Calculated properties

KSnO$_3$ (P4mm), strained +1.8% in shear between [100] and [001] by DFT-r2SCAN => mean distance to the nearest neighbour 2.149 Å, shortest distance from Sn to its first shell of neighbours 1.944 Å, longest distance from Sn to its first shell of neighbours 2.028 Å
TiIr$_2$Al (P4/mmm), with the lattice vectors of TiCo$_2$Al by DFT-PBE => mean distance to the nearest neighbour 2.525 Å, mean distance from the Ir site to its 8 nearest neighbours 2.525 Å
cubic Laves phase NbCo$_2$, (001)-plane biaxial strain: +3%, cell clamped out of plane by DFT-PBE => mean distance to the nearest neighbour 2.541 Å, shortest distance from Nb to its first shell of neighbours 2.801 Å, longest distance from Nb to its first shell of neighbours 2.968 Å
rhombohedral dibismuth triselenide (R-3m), (0001)-plane biaxial strain: +2%, cell clamped out of plane by PBE+D3(BJ) => mean distance to the nearest neighbour 2.928 Å, shortest distance from Bi to its first shell of neighbours 2.886 Å, longest distance from Bi to its first shell of neighbours 3.096 Å
HfTiW$_4$ (F-43m), strained +4.5% in shear between [001] and [110] by DFT-PBE => mean distance to the nearest neighbour 2.782 Å, shortest distance from W to its first shell of neighbours 2.625 Å, longest distance from W to its first shell of neighbours 2.713 Å
SiGe$_5$N$_8$ (Pm), under uniaxial strain of -1.5% in the [010] direction, other dimensions fixed by DFT-PBEsol => mean distance to the nearest neighbour 1.796 Å, shortest distance from Ge to its first shell of neighbours 1.809 Å, longest distance from Ge to its first shell of neighbours 1.867 Å
VGe2As, sheet, -1% biaxial strain in its plane by DFT-PBE => mean distance to the nearest neighbour 2.502 Å, height between the outermost atoms 4.152 Å, shortest distance from As to its first shell of neighbours 2.444 Å, longest distance from As to its first shell of neighbours 2.728 Å
BP (P63/mmc), +1% uniaxial strain along [1-100], other dimensions held by rev-vdW-DF2 => mean distance to the nearest neighbour 1.860 Å, shortest distance from P to its first shell of neighbours 1.860 Å, longest distance from P to its first shell of neighbours 1.867 Å
zinc germanium dinitride (P3m1), with the lattice vectors of ZnSnN$_2$ by DFT-PBEsol => mean distance to the nearest neighbour 1.951 Å, mean distance from the Ge site to its 4 nearest neighbours 2.022 Å
Y$_5$Sb$_3$ (P6$_3$/mcm), under uniaxial strain of +2% in the [1-100] direction, other dimensions fixed by DFT-PBEsol => mean distance to the nearest neighbour 3.062 Å, shortest distance from Y to its first shell of neighbours 3.035 Å, longest distance from Y to its first shell of neighbours 3.914 Å
GaBNAs (P3m1), on the lattice of GaBNP by r2SCAN+rVV10 => mean distance to the nearest neighbour 2.030 Å, mean distance from the As site to its 9 nearest neighbours 2.687 Å
La2GaScO6 (R-3), on the lattice of La2GaAlO6 by DFT (LDA) => mean distance to the nearest neighbour 1.989 Å, mean distance from the Sc site to its 6 nearest neighbours 1.976 Å